Formula, Symmetry, System, Theory, Result, observed
diniobium pentoxide, "Pmmn, no. 59", -2% uniaxial strain parallel to [001], DFT-PBEsol, cell parameter a 3.827 Å; b-axis lattice constant 12.95 Å; c 3.874 Å; D_calc 4.597 g/cm³; average nearest-neighbor distance ⟨dNN⟩ 1.869 Å; shortest Nb–neighbor distance in the first coordination shell 1.802 Å, unstrained Nb2O5 (monoclinic): density 4.6 g/cm³
zirconium disulphide, -, "free-standing 2D crystal, -0.75% in-plane biaxial strain", DFT (r2SCAN), E_strained − E_unstrained 1.476 meV per atom; mean in-plane stress (σxx + σyy)/2 (negative in compression) -0.757 N/m, -
LaYAl2O6, Fm-3m, -, DFT-PBEsol, calculated Eg 3.05 eV, -
NaLiMo2O4, C2/m, +1.6% biaxial strain in the (100) plane, DFT-PBEsol, DOS near EF (about ±0.2 eV) 0.120 states/eV per atom; E_strained − E_unstrained 6.237 meV per atom; mean biaxial stress (tension positive) 6.575 GPa, -